Calculated properties

* alpha-NaCaAlF6: r2SCAN meta-GGA formation energy -3.82 eV per atom
* FeCr2Se4 in C2/m: r2SCAN meta-GGA formation energy -0.69 eV per atom
* CsHg2InCl8 in P-1: r²SCAN+rVV10 formation energy -1.28 eV per atom
* Ta5Co in C2/m: r2SCAN meta-GGA formation energy -0.04 eV per atom
* CuMn5Br12 in C2/m: r²SCAN+U+rVV10 formation energy -1.10 eV per atom
* Co3NiSb12 in R-3: r2SCAN meta-GGA formation energy -0.13 eV per atom
* Sc5TiZn6 in Cmmm: r2SCAN meta-GGA formation energy -0.37 eV per atom
* CoIn2GeO6 in R3: r²SCAN+U formation energy -1.77 eV per atom
* Sr2Pd4Sn3Sb in P-4m2: r2SCAN meta-GGA formation energy -0.76 eV per atom
* TlCeIn2Cl6 in R3: r²SCAN+U formation energy -1.67 eV per atom
* In5Sn3 in P4/mmm: r2SCAN meta-GGA formation energy 0.09 eV per atom
* LiCrGeTe3 in P21/m: r²SCAN+rVV10 formation energy -0.49 eV per atom